## InGaZnO4 (space group P2/m), N on O's site, with its cations ordered, on the O site with 2 Ga + 2 Zn neighbours at a mean 2.03 Å, net spin 2 μB at charge +1 and 1 μB at charge 0, in a metastable form at charge +1
DD-r2SCAN results
remark: one charge is never the lowest (negative U)
charge-state transition level (+/0) referenced to the VBM: 0.84 eV
charge-state transition level (+/0) under the CBM: 3.24 eV

## zinc-blende SiGe (space group F-43m), interstitial B, an ordered alloy, net spin 0 μB at charge +1 and 1 μB at charge 0, in a metastable form at charge +1
r2SCAN results
remark: one charge is never the lowest (negative U); this method missed its lab check
charge-state transition level (+/0) referenced to the VBM: 0.39 eV
charge-state transition level (+/0) under the CBM: 0.38 eV

## HfSiO4 (space group I41/amd), vacancy of Si, net spin 1 μB at charge -3 and 0 μB at charge -4, in a metastable form at charge -4
HISS results
remark: one charge is never the lowest (negative U); this method missed its lab check
charge-state transition level (3-/4-) referenced to the VBM: 3.80 eV
charge-state transition level (3-/4-) under the CBM: 4.41 eV

## diamond cubic Si (space group Fd$\bar{3}$m), carbon–boron defect pair (C$_{\mathrm{i}}$–B$_{\mathrm{Si}}$), lowest-energy configuration for each charge state
DD-r2SCAN results
remark: one charge would lose its carrier to a band
charge-state transition level (+/0) referenced to the VBM: -0.01 eV
pressure coefficient of the energy separation from the VBM up to the (+1/0) level: 10 meV/GPa
∂(E$_{CBM}$ − ε(+1/0))/∂P: -27 meV/GPa

## β-Ga2O3 (space group C2/m), interstitial Co
HSE06 results
remark: a lower state may be missing; less sure for a partly filled d or f shell; a charge may not be stable; the carriers may be the host's own; the host's gap may be too narrow; this method missed its lab check
charge-state transition level (4+/3+) referenced to the VBM: 0.22 eV
charge-state transition level (4+/3+) under the CBM: 4.01 eV

## monoclinic HfO$_{2}$ (space group P2$_{1}$/c), gold incorporated on the hafnium sublattice (Au$_{\mathrm{Hf}}$), total magnetic moment 0 μB for q = +1 and 1 μB for q = 0, metastable configuration at q = 0
HSE06 results
remark: one charge is never the lowest (negative U)
charge-state transition level (+/0) referenced to the VBM: 1.69 eV
charge-state transition level (+/0) under the CBM: 4.03 eV

## GaAl7N8 (space group Cm), interstitial Si, an ordered alloy
r2SCAN with HSE06 band edges results
remark: a lower state may be missing; the host's gap may be too narrow
charge-state transition level (0/-) referenced to the VBM: 4.24 eV
charge-state transition level (0/-) under the CBM: 0.99 eV
charge-state transition level (-/2-) referenced to the VBM: 4.57 eV
charge-state transition level (-/2-) under the CBM: 0.66 eV

## Cl on Zr's site in free-standing monolayer ZrNCl (β)
r2SCAN+rVV10 + SOC results
remark: the same atoms are lower as another defect; such values missed their lab check
charge-state transition level (-/2-) referenced to the VBM: 2.35 eV
charge-state transition level (-/2-) under the CBM: -0.16 eV
(-1/-2) charge transition level relative to the vacuum level: -4.59 eV

## MgAl$_{2}$O$_{4}$ spinel, arsenic incorporated on the oxygen sublattice (As$_{\mathrm{O}}$)
HSE06 results
remark: a charge may not be stable; the host's gap may be too narrow; not checked against measurements
charge-state transition level (3+/2+) referenced to the VBM: 2.56 eV
charge-state transition level (3+/2+) under the CBM: 4.62 eV
charge-state transition level (2+/+) referenced to the VBM: 2.62 eV
charge-state transition level (2+/+) under the CBM: 4.56 eV

## 3C-SiC (space group F-43m), Gd on Si's site
r2SCAN with HSE06 band edges results
remark: this method missed its lab check; 4f levels left out
charge-state transition level (0/-) referenced to the VBM: 1.21 eV
charge-state transition level (0/-) under the CBM: 1.02 eV

## ordered Hf$_{0.5}$Zr$_{0.5}$O$_{2}$ (space group P$\bar{1}$), sulfur incorporated on the oxygen sublattice (S$_{\mathrm{O}}$), ordered alloy, Wyckoff position 2i with 1 Hf, 2 Zr and 1 O neighbors at an average distance of 2.20 Å
r2SCAN with HSE06 band edges results
remark: an unsure finite-size correction; the host's gap may be too narrow
charge-state transition level (6+/4+) referenced to the VBM: 1.09 eV
charge-state transition level (6+/4+) under the CBM: 4.29 eV
charge-state transition level (4+/2+) referenced to the VBM: 1.43 eV
charge-state transition level (4+/2+) under the CBM: 3.95 eV

## zircon (ZrSiO$_{4}$), phosphorus incorporated on the silicon sublattice (P$_{\mathrm{Si}}$)
HSE06 results
remark: a charge may not be stable; the host's gap may be too narrow; this method missed its lab check
charge-state transition level (-/2-) referenced to the VBM: 6.36 eV
charge-state transition level (-/2-) under the CBM: 0.09 eV

## Al7BN8 (space group Cm), Ge on Al's site, an ordered alloy, on the 4b site with 4 N neighbours at a mean 1.88 Å
DD-RSH-CAM results
remark: a charge may not be stable; the carriers may be the host's own; this method missed its lab check
charge-state transition level (-/2-) referenced to the VBM: 5.63 eV
charge-state transition level (-/2-) under the CBM: 0.28 eV

## Au on N's site in free-standing monolayer h-BN
r2SCAN+rVV10 + SOC results
remark: such values missed their lab check
charge-state transition level (2+/+) referenced to the VBM: -1.47 eV
(+2/+1) charge transition level relative to the vacuum level: -7.51 eV
charge-state transition level (+/0) referenced to the VBM: 1.20 eV
(+1/0) charge transition level relative to the vacuum level: -4.84 eV
charge-state transition level (0/-) referenced to the VBM: 4.54 eV
(0/-1) charge transition level relative to the vacuum level: -1.50 eV

## sinoite (Si$_{2}$ON$_{2}$), cerium incorporated on the silicon sublattice (Ce$_{\mathrm{Si}}$)
G0W0 from r2SCAN + r2SCAN relaxation energies results
remark: less sure for a partly filled d or f shell; the host's gap may be too narrow; a doubtful quasiparticle; not converged with the cell's size; not checked against measurements
charge-state transition level (0/-) referenced to the VBM: 3.86 eV

## ferroelectric LiTaO$_{3}$ (space group R3c), antimony incorporated on the tantalum sublattice (Sb$_{\mathrm{Ta}}$)
DD-RSH-CAM results
remark: the carriers may be the host's own; a charge may not be stable
charge-state transition level (2+/+) referenced to the VBM: 1.24 eV
charge-state transition level (2+/+) under the CBM: 5.39 eV

## C (space group Fd$\bar{3}$m), substitutional beryllium impurity (Be$_{\mathrm{C}}$)
G0W0 from r2SCAN + r2SCAN relaxation energies results
remark: an unsure finite-size correction; the host's gap may be too narrow; not converged with the cell's size; not checked against measurements
charge-state transition level (-/2-) referenced to the VBM: 2.45 eV

## cubic Dy$_{2}$O$_{3}$, nitrogen at an interstitial site (N$_{\mathrm{i}}$)
HSE06 results
remark: a lower state may be missing; the guest may have taken a host atom's site; the host's gap may be too narrow; this method missed its lab check; 4f levels left out
charge-state transition level (-/3-) referenced to the VBM: 3.55 eV
charge-state transition level (-/3-) under the CBM: 1.92 eV

## B$_{4}$C (space group Cm), titanium at an interstitial site (Ti$_{\mathrm{i}}$)
DD-RSH-CAM results
remark: a lower state may be missing; less sure for a partly filled d or f shell; this method missed its lab check
charge-state transition level (0/-) referenced to the VBM: 2.64 eV
charge-state transition level (0/-) under the CBM: 1.38 eV
charge-state transition level (-/2-) referenced to the VBM: 3.47 eV
charge-state transition level (-/2-) under the CBM: 0.55 eV

## ZrO2 (space group Pca21), Ir on Zr's site
HSE06 results
remark: spin-orbit coupling matters here, and is left out; less sure for a partly filled d or f shell; the host's gap may be too narrow
charge-state transition level (2+/+) referenced to the VBM: 1.15 eV
charge-state transition level (2+/+) under the CBM: 4.38 eV
charge-state transition level (+/0) referenced to the VBM: 1.85 eV
charge-state transition level (+/0) under the CBM: 3.68 eV
charge-state transition level (0/-) referenced to the VBM: 2.64 eV
charge-state transition level (0/-) under the CBM: 2.89 eV

## vacancy of Mo in free-standing monolayer MoSSe (Janus 2H)
r2SCAN+rVV10 results
remark: such values missed their lab check
charge-state transition level (-/2-) referenced to the VBM: 1.85 eV
charge-state transition level (-/2-) under the CBM: -0.19 eV
(-1/-2) charge transition level relative to the vacuum level: -4.03 eV

## β-Si$_{3}$N$_{4}$, hydrogen–boron defect pair (H$_{\mathrm{i}}$–B$_{\mathrm{Si}}$), total magnetic moment 1 μB for q = -1 and 0 μB for q = -2, metastable configuration at q = -2
HISS results
remark: one charge is never the lowest (negative U); it has rearranged away from the named sites; the pair isn't bound at some charges; this method missed its lab check
charge-state transition level (-/2-) referenced to the VBM: 3.84 eV
charge-state transition level (-/2-) under the CBM: 2.78 eV

## ferroelectric LiNbO3 (space group R3c), interstitial As
DD-RSH-CAM results
remark: a lower state may be missing; the guest may have taken a host atom's site; this method missed its lab check
charge-state transition level (3+/2+) referenced to the VBM: 4.99 eV
charge-state transition level (3+/2+) under the CBM: 1.31 eV
charge-state transition level (2+/-) referenced to the VBM: 5.06 eV
charge-state transition level (2+/-) under the CBM: 1.24 eV

## 2H-WSe$_{2}$, nickel incorporated on the tungsten sublattice (Ni$_{\mathrm{W}}$)
G0W0 from r2SCAN + r2SCAN+rVV10 relaxation energies results
remark: less sure for a partly filled d or f shell; not converged with the cell's size; not checked against measurements
charge-state transition level (+/0) referenced to the VBM: 0.16 eV
charge-state transition level (0/-) referenced to the VBM: 0.64 eV